DFT results

Formula, Space group, System, Theory, Remark, Result
Mo((CH3)3CN)(NH3) adsorbed on Mo/N-terminated β-Mo2N(001), -, -, rev-vdW-DF2, -, shortest bond from adsorbate Mo to surface Mo 2.39 Å; shortest N–Mo bond length between adsorbate and surface 2.16 Å; d_max(C-C) within the adsorbate 1.54 Å; longest intra-adsorbate Mo-N bond length 2.24 Å; C–N bond distance in the adsorbate 1.49 Å
hydroxylated α-Al2O3(0001) (15.3 bridging OH/nm²), -, "F atom (bonded to Sn; accepting 2 H bonds from O; one of 2 alike) of intact adsorbed SnF4, adsorbed at a surface density of 0.73 × 10¹⁴ per cm²", PBEsol ΔSCF on r2SCAN+rVV10 geometries, "not checked against measurements; at best metastable, as a reacted form is lower; a bond of the surface opens", "EB(F 1s) − EB(F 1s, F bonded to Sn in SnF4 gas) -4.48 eV"
amorphous InGaZnO4 (cooled at 270 K/ps), -, "O atom (bonded to 1 In, 1 Ga and 1 Zn; 3.04 Å from the defect) at an O vacancy (charge 0; the missing O was bonded to 1 In, 1 Ga and 2 Zn; nearest metals Ga at 1.5 Å, Zn at 1.8 Å, In at 2.3 Å, Zn at 2.6 Å and Ga at 3.4 Å)", HSE06 on r2SCAN geometries, such values missed their lab check; a learned potential made the glass; the structure isn't a minimum in HSE06; includes a lasting rearrangement of the glass, C_Q(¹⁷O) 4.72 MHz
gas-phase ion-pair formation e⁻ + CuCp(NCMe) → CuCp⁻ + MeCN⁺ + e⁻, -, NCMe: acetonitrile, B2GP-PLYP-D3(BJ)//ωB97X-D3(BJ), not checked against measurements; a structure keeps a stray imaginary mode, 0 K thermochemical threshold energy 12.90 eV
"1,3-dimethylimidazol-2-ylidene adsorbed on hydroxylated anatase TiO2(001), with 4.7 terminal OH per nm²", -, "coverage 0.78 per nm², reacted: C5H9N2 (with H from the surface, unbound)", rev-vdW-DF2//r2SCAN+rVV10, not checked against measurements; the real surface's reconstruction is left out; other products may be lower, "reactive chemisorption energy, gas-phase reference (negative = exothermic) -2.20 eV"
"amorphous quaternary In-Sn-Zn-O oxide, In:Sn:Zn = 3:1:2 by atom count", -, -, DD-RSH-CAM (Thomas-Fermi range), "a learned potential made the glass; not checked against measurements; this method's gaps are too wide, to judge by measurements on In-Ga-Zn oxides; larger cells give narrower gaps", theoretical band gap with tail states 3.58 eV
V_O with added H near the a-Al2O3/a-InGaZnO4 interface, -, at a depth of 1.5 Å in amorphous InGaZnO4 from interface 1, HISS, one site in one model; shallow levels aren't counted; the passivant doesn't stay bonded at the defect; a nearby site is lower; a lower state of another sort isn't counted, "lowest-formation-energy charge state with the Fermi level at the valence band edge of amorphous InGaZnO4 3 e; equilibrium defect charge in the n-type limit, EF = EC of amorphous InGaZnO4 1 e"
4H-SiC (P63mc) with B on 2.08% of the Si sites (1.0×10²¹ cm⁻³), -, "periodic array of neutral dopants, site beside 4 C (hexagonal), at the undoped r2SCAN lattice, site symmetry 3m, no spin-orbit coupling", TASK on r2SCAN geometries, "not checked against measurements; another form is close in energy, and other methods may prefer it", energy difference between the valence band edge and the Fermi level (Ev − EF) 0.162 eV; energy difference between the conduction band edge and the Fermi level (Ec − EF) 3.085 eV
the gas-phase reaction Hf(MeCp)2(CH3)2 + B(OH)(OSiH3)2 → Hf(OB(OSiH3)2)(MeCp)(CH3)2 + MeCpH, -, second reactant: a molecular model of boron's hydroxyl; surface modeled: silica; MeCpH: 1-methylcyclopentadiene, PBE0-D3(BJ)//ωB97X-D3(BJ), not checked against measurements, reaction enthalpy ΔHr (298 K) 3.7 kJ/mol
α-quartz SiO2, P3221, "carbon at the oxygen position, charge -1, spin 1/2, about C1 symmetry, nucleus: O with 2 Si at 1.60 to 1.65 Å, 2.81 Å from the atom with the most spin", r2SCAN on HSE06 geometries, in a test radical the isotropic part was over 25% off the all-electron value, ¹⁷O isotropic hyperfine coupling constant -9.31 MHz; b(¹⁷O) in A∥ = a + 2b -5.37 MHz
pristine Ru(0001), -, "reaction [C4H11O3P]* + Ru(chd)(CO)3 → [C4H11O3P]Ru(chd)(CO)2* + CO (Ru(chd)(CO)3 = tricarbonyl(1,3-cyclohexadiene)ruthenium) at a full inhibitor layer of butylphosphonic acid (bound by BuPO3H2 → PC4H10O3* + ½ H2; 5.7 per nm²), lateral cell area 1.57 nm², under 10 Pa of gas", transition-state theory on optB88-vdW//r2SCAN+rVV10, "not checked against measurements; from a constrained structure, not a true saddle; the reference layer relaxed to a lower form; with estimated vibrations", log10[k(250 °C)/s⁻¹] for the adsorbed precursor state reacting -64.3
tetragonal ordered Ge0.25Si0.75, P-4m2, "lanthanum at the silicon position, ordered alloy, Wyckoff 2g, site coordination 2 Si + 2 Ge, d_avg = 2.38 Å, optimal growth for incorporation on this site, Δμ(La) = -2.26 eV and Δμ(Si) = 0 eV vs. the pure elements", r2SCAN with HSE06 band edges, not converged with the cell's size; not checked against measurements, "E_f(q = +1, EF = E_VBM) 4.07 eV; E_f(q = 0, EF = E_VBM) 4.45 eV; E_f(q = -1, EF = E_VBM) 5.04 eV; formation energy with the Fermi level at midgap 4.45 eV"
wurtzite ZnO, -, "platinum at the zinc position, charge +1, spin 1/2, about Cs symmetry, nucleus: O with 3 Zn at 1.93 to 2.03 Å and 1 Pt at 2.03 Å, 2.03 Å from the atom with the most spin, mean of 2 alike", r2SCAN on HSE06 geometries, in a test radical the isotropic part was over 25% off the all-electron value, ¹⁷O isotropic hyperfine coupling constant -9.31 MHz; b(¹⁷O) in A∥ = a + 2b -8.52 MHz
Mo, Im-3m, "under a constant hydrostatic pressure of 8 GPa, in tension along [100], other stresses relaxed, stress and strain counted from the hydrostatic state", RPBE, not checked against measurements, ideal tensile strength σ_ideal at the first Cauchy stress maximum 29.5 GPa; engineering tensile strain at peak stress 12.5 %
an extra Zn atom in amorphous CaMgSi2O6, -, "charge +2, Fermi level at mid-gap, mean over cells' lowest sites", DD-PBE0 on r2SCAN geometries, not checked against measurements; a learned potential made the glass, solution energy with a gas-phase Zn atom as reference -2.26 eV
single aluminum atom adsorbed on the Al/Sc-terminated (111) facet of Al3Sc in the L12 phase, -, without surface reconstruction, r2SCAN + transition-state theory with r2SCAN vibrations, this method missed its lab check on pure metals' adatoms, "log10 of the defect diffusion coefficient in cm²/s at 300 °C -9.1; lg(δD) for surface mass transport, δD in cm³/s, T = 100 °C, stoichiometric crystal -25.6; lg(δD) for surface mass transport, δD in cm³/s, T = 300 °C, stoichiometric crystal -20.4; lg(δD) for surface mass transport, δD in cm³/s, T = 400 °C, stoichiometric crystal -18.9"
β-Si3N4(0001) with 6.0 × 10¹⁴ cm⁻² OH and 6.0 × 10¹⁴ cm⁻² NH, -, "reaction O-H* + Ru(tmm)(CO)3 → O-Ru(CO)3(tmm·H)* (Ru(tmm)(CO)3 = tricarbonyl(trimethylenemethane)ruthenium) at a full inhibitor layer of bis(dimethylamino)dimethylsilane (bound by SiMe2(NMe2)2 + H* → SiC4H12N* + C2H7N; 2.0 per nm²), lateral cell area 1.50 nm², under 10 Pa of gas", transition-state theory on optB88-vdW//r2SCAN+rVV10, "not checked against measurements; a structure isn't fully relaxed; from a constrained structure, not a true saddle; the final products' energy is unknown; the slab has a lower form; with estimated vibrations", "log10 of the net rate per site in s⁻¹ at 150 °C, ignoring competing reactions -42.6; log10 of the net rate per site in s⁻¹ at 250 °C, ignoring competing reactions -34.6; log10 of the net rate per site in s⁻¹ at 350 °C, ignoring competing reactions -29.2"
hexagonal BeO, P63mc, (0001) I2 intrinsic stacking fault, HSE06 on r2SCAN geometries, the same calculation in r2SCAN missed its lab check, planar fault energy 87.6 mJ/m²
clean monoclinic HfO2(-111) substrate after SiCl4 adsorption, -, "not dissociated, surface concentration 0.76E14 cm-2", HSE06-D3//r2SCAN+rVV10, "not checked against measurements; at best metastable, as a reacted form is lower in r2SCAN+rVV10", adsorption energy E_ads (negative = exothermic) -2.06 eV
gas-phase reaction PH2Br → PH + HBr, -, -, CCSD(T)//ωB97M-V, not checked against measurements; the products need a change of spin, enthalpy of activation at 298 K (one step) 288.6 kJ/mol
decomposition of adsorbed cyclo[CH(SiCl2)CHCHCHCH] to adsorbed cyclo[CH(SiCl)CHCHCHCH] and adsorbed Cl on Si-terminated tetragonal MoSi2(112), -, -, harmonic transition-state theory on optB88-vdW//rev-vdW-DF2, the same calculation in rev-vdW-DF2 missed its lab check on barriers; the surface itself rearranges, "log10 of the forward rate constant in s⁻¹ at 200 °C 4.5; log10 of the forward rate constant in s⁻¹ at 300 °C 5.9; log10 of the forward rate constant in s⁻¹ at 400 °C 7.0; log10 of the reverse rate constant in s⁻¹ at 300 °C, per site at unit coverages 5.0"
polar o-phase (Pca21) ZrO2 (011) film with 8 layers of metal ions and vacuum on both sides, -, "polar axis [001], replacements of 3 O by 2 N, 1 per side per 38 Å² cell", r2SCAN+rVV10, not checked against measurements; it may have no barrier to the lower form; only metastable; the k-mesh can miss a band edge, "EA (bulk band edge, positive polar face) 1.37 eV; depth of the bulk conduction band minimum below the vacuum level of the negative polar face 2.31 eV"
amorphous phase of In-Ga-Zn-O with 5:1:6 cation stoichiometry, -, "In atom (bonded to 5 O; 3.27 Å from the defect) at interstitial H (charge -1; as H on metal; nearest metals In at 1.9 Å, Zn at 1.9 Å, Zn at 3.0 Å, In at 3.1 Å and In at 3.3 Å)", HSE06 on r2SCAN geometries, "such values missed their lab check, which had only other elements; a learned potential made the glass; usually not the lowest form at this charge", QCC C_Q for In-115 -103 MHz
Si(111):OH (one OH bound to each first-layer Si), -, "etch step (*Si)3Si(OH) + HCl(g) → (*Si)3SiCl + H2O(g) (HCl replacing OH), cell area 1.15 nm²", HSE06-D3(BJ)//r2SCAN+rVV10 with a ωB97M-V cluster correction, r2SCAN+rVV10 missed its lab check on barriers; a higher saddle may lie on the way; a lower path may exist; the saddle covers only a later part of the step; the saddle covers only part of the step, reverse activation barrier with respect to the adsorbed final state 0.52 eV